Simulation summary

binary-encounter-Bethe (BEB) theory on G0W0 levels//ωB97X-D3(BJ) run on gaseous BHI, name: hydridoiodoboron (remark: this method missed its lab check) finished: peak total electron-impact ionization cross section = 8.01 Å²
binary-encounter-Bethe (BEB) theory on G0W0 levels//ωB97X-D3(BJ) run on gaseous ZnFCl, name: chlorofluorozinc (remark: this method missed its lab check) finished: peak total electron-impact ionization cross section = 7.14 Å²
binary-encounter-Bethe (BEB) theory on Hartree-Fock orbitals with an ωB97M-V threshold run on gaseous PMe2(NHMe), name: dimethyl(methylamino)phosphine (remark: this method missed its lab check) finished: peak total electron-impact ionization cross section = 14.5 Å²
binary-encounter-Bethe (BEB) theory on Hartree-Fock orbitals with an ωB97M-V threshold run on gaseous MgEt(NH2), name: amido(ethyl)magnesium (remark: this method missed its lab check) finished: peak total electron-impact ionization cross section = 11.6 Å²
binary-encounter-Bethe (BEB) theory on Hartree-Fock orbitals with an ωB97M-V threshold run on gaseous InMe3(OH2), name: aquatrimethylindium (remark: this method missed its lab check) finished: peak total electron-impact ionization cross section = 16.1 Å²
binary-encounter-Bethe (BEB) theory on G0W0 levels//ωB97X-D3(BJ) run on gaseous GeF4(thf), name: tetrafluoro(tetrahydrofuran)germanium (remark: this method missed its lab check) finished: peak total electron-impact ionization cross section = 18.6 Å²
binary-encounter-Bethe (BEB) theory on G0W0 levels//ωB97X-D3(BJ) run on gaseous MoMeF2, name: difluoro(methyl)molybdenum (remark: not checked against measurements) finished: peak total electron-impact ionization cross section = 10.7 Å², electron energy at the peak of the ionization cross section = 88 eV
binary-encounter-Bethe (BEB) theory on G0W0 levels//ωB97X-D3(BJ) run on gaseous GeCl2(OEt), name: dichloro(ethoxo)germanium (remark: this method missed its lab check) finished: peak total electron-impact ionization cross section = 17.4 Å²
binary-encounter-Bethe (BEB) theory on G0W0 levels//ωB97X-D3(BJ) run on gaseous Au(PF3), name: (trifluorophosphine)gold (remark: not checked against measurements) finished: peak total electron-impact ionization cross section = 12.6 Å², electron energy at the peak of the ionization cross section = 90 eV
binary-encounter-Bethe (BEB) theory on G0W0 levels//ωB97X-D3(BJ) run on gaseous TaCl4(OSiMe3), name: tetrachloro(trimethylsiloxo)tantalum (remark: not checked against measurements) finished: peak total electron-impact ionization cross section = 32.0 Å², electron energy at the peak of the ionization cross section = 71 eV
binary-encounter-Bethe (BEB) theory on G0W0 levels//ωB97X-D3(BJ) run on gaseous AlMe2(vinyl), name: dimethyl(vinyl)aluminium (remark: this method missed its lab check) finished: peak total electron-impact ionization cross section = 15.2 Å²
binary-encounter-Bethe (BEB) theory on G0W0 levels//ωB97X-D3(BJ) run on gaseous TaCl4(NSi2H6), name: tetrachloro(disilylamido)tantalum (remark: not checked against measurements) finished: peak total electron-impact ionization cross section = 28.5 Å², electron energy at the peak of the ionization cross section = 68 eV
binary-encounter-Bethe (BEB) theory on Hartree-Fock orbitals with an ωB97M-V threshold run on gaseous B(vinyl), name: vinylboron (remark: this method missed its lab check) finished: peak total electron-impact ionization cross section = 7.00 Å²
binary-encounter-Bethe (BEB) theory on Hartree-Fock orbitals with an ωB97M-V threshold run on gaseous SrF2, name: strontium difluoride (remark: this method missed its lab check) finished: peak total electron-impact ionization cross section = 5.64 Å²
binary-encounter-Bethe (BEB) theory on G0W0 levels//ωB97X-D3(BJ) run on gaseous SiCl2Br, name: bromodichlorosilyl radical (remark: this method missed its lab check) finished: peak total electron-impact ionization cross section = 13.9 Å²
binary-encounter-Bethe (BEB) theory on Hartree-Fock orbitals with an ωB97M-V threshold run on gaseous SnEtCl2, name: dichloro(ethyl)tin (remark: this method missed its lab check) finished: peak total electron-impact ionization cross section = 15.4 Å²
binary-encounter-Bethe (BEB) theory on G0W0 levels//ωB97X-D3(BJ) run on gaseous SiCpH2, name: (cyclopentadienyl)dihydridosilicon (remark: this method missed its lab check) finished: peak total electron-impact ionization cross section = 16.7 Å²
binary-encounter-Bethe (BEB) theory on G0W0 levels//ωB97X-D3(BJ) run on gaseous RhBr(CO)2, name: bromodicarbonylrhodium (remark: not checked against measurements) finished: peak total electron-impact ionization cross section = 15.9 Å², electron energy at the peak of the ionization cross section = 78 eV
binary-encounter-Bethe (BEB) theory on Hartree-Fock orbitals with an ωB97M-V threshold run on gaseous MgCl(NH2), name: amidochloromagnesium (remark: this method missed its lab check) finished: peak total electron-impact ionization cross section = 8.63 Å²
binary-encounter-Bethe (BEB) theory on G0W0 levels//ωB97X-D3(BJ) run on gaseous GaMe2(NMe2), name: (dimethylamido)dimethylgallium (remark: this method missed its lab check) finished: peak total electron-impact ionization cross section = 18.5 Å²
binary-encounter-Bethe (BEB) theory on G0W0 levels//ωB97X-D3(BJ) run on gaseous ZnMe(hmds), name: (bis(trimethylsilyl)amido)(methyl)zinc (remark: this method missed its lab check) finished: peak total electron-impact ionization cross section = 34.2 Å²
binary-encounter-Bethe (BEB) theory on G0W0 levels//ωB97X-D3(BJ) run on gaseous AuMe(PMe3), name: methyl(trimethylphosphine)gold (remark: not checked against measurements) finished: peak total electron-impact ionization cross section = 24.6 Å², electron energy at the peak of the ionization cross section = 70 eV
binary-encounter-Bethe (BEB) theory on G0W0 levels//ωB97X-D3(BJ) run on gaseous Zr(NH2)2, name: diamidozirconium (remark: not checked against measurements; a ground state's spin is unsure; spin-contaminated) finished: peak total electron-impact ionization cross section = 12.6 Å², electron energy at the peak of the ionization cross section = 62 eV
binary-encounter-Bethe (BEB) theory on G0W0 levels//ωB97X-D3(BJ) run on gaseous SiEtCl3, name: trichloro(ethyl)silane (remark: this method missed its lab check) finished: peak total electron-impact ionization cross section = 18.6 Å²